Calculated properties

We ran r2SCAN on Sc₃LuC₂F₄ (Cm, monoclinic) (remark: doubtful: it relaxed to a cell whose proportions differ from the given one's by over 8%) and found that its electron effective mass is 0.64 mₑ. When AuAgCs₂Cl₂F₄ (Fmmm, orthorhombic) is calculated with r2SCAN, the electron effective mass is 0.29 mₑ. When ordered In₀.₈Ga₀.₂P₀.₂As₀.₈ (Cm, monoclinic) is calculated with r²SCAN+rVV10, the electron effective mass is 0.03 mₑ. When a sheet of WSSe (Pnma, orthorhombic) (3 layers) is calculated with HISS (remark: doubtful), the electron effective mass is 0.54 mₑ. We ran r2SCAN on Pd₄ZrHf₂As₄ (I4̄2m, tetragonal) and found that its electron effective mass is 0.44 mₑ. When LaH₂I (R3̄m, rhombohedral) is calculated with r²SCAN+rVV10, the electron effective mass is 1.85 mₑ. When IrPTe (P2₁3, cubic) is calculated with TPSS, the electron effective mass is 0.60 mₑ. When Cd₆S₅Se (Cm, monoclinic) is calculated with r2SCAN, the electron effective mass is 0.14 mₑ. We ran r2SCAN on Zn₄Cd₂S₂Te₃Se (Cm, monoclinic) and found that its electron effective mass is 0.13 mₑ. We ran TASK on ordered Al₀.₅Ga₀.₅SbO₄ (Cm, monoclinic) and found that its electron effective mass is 0.37 mₑ. When Al₂Te₅ (I4/m, tetragonal) is calculated with r2SCAN, the electron effective mass is 0.44 mₑ. When Ba2GeO2Te2 (P21/m) is calculated with mTASK, the electron effective mass is 0.25 mₑ. We ran r2SCAN on IrCuS₂ (P2₁/m, monoclinic) and found that its electron effective mass is 0.38 mₑ. When zirconium fluoride (Ccce, orthorhombic) is calculated with rVV10 (remark: doubtful), the electron effective mass is 3.58 mₑ. We ran TPSS on a sheet of bismuth selenide bromide (P3m1, trigonal) (4 layers) and found that its electron effective mass is 0.26 mₑ. When BaGaTaO5 (C2/c) is calculated with r²SCAN+D3(BJ), the electron effective mass is 0.71 mₑ.